Computed values

transition-state theory on rev-vdW-DF2//r²SCAN+rVV10 gives isopropanol adsorbed on amorphous SiO2 with a methylated surface, used as a model of SiOCH, having 2.8 Si-CH3 and 1.4 OH per square nanometer (1.45 nm² cell) (remark: not checked against measurements; one patch of a glass that a learned potential made; the slab may have a lower form) an Arrhenius desorption activation energy of the intact molecule at 250 °C of 0.68 eV, a log10 k_des (k_des in s⁻¹) for desorption of the intact molecule at 150 °C of 8.9, a log10 k_des (k_des in s⁻¹) for desorption of the intact molecule at 250 °C of 10.5, a log10 k_des (k_des in s⁻¹) for desorption of the intact molecule at 350 °C of 11.5 and a log10 k_des (k_des in s⁻¹) for desorption of the intact molecule at 450 °C of 12.2. transition-state theory on rev-vdW-DF2//r²SCAN+rVV10 gives Mo(CO)6 adsorbed on a full inhibitor layer of 2,2,6,6-tetramethyl-3,5-heptanedione (enol) (bound by Hthd + NH2* → C11H19O2* + NH3; 1.7 per nm²), less one molecule per cell, on NH2/NH-terminated amorphous Si3N4 (4.3 NH2/nm², 4.3 NH/nm²) (1.16 nm² cell) (remark: not checked against measurements; one patch of a glass that a learned potential made; the reference layer relaxed to a lower form; the slab has a lower form; with estimated vibrations) an Arrhenius desorption activation energy of the intact molecule at 250 °C of 0.40 eV, a log10 k_des (k_des in s⁻¹) for desorption of the intact molecule at 150 °C of 11.6 and a log10 k_des (k_des in s⁻¹) for desorption of the intact molecule at 250 °C of 12.6.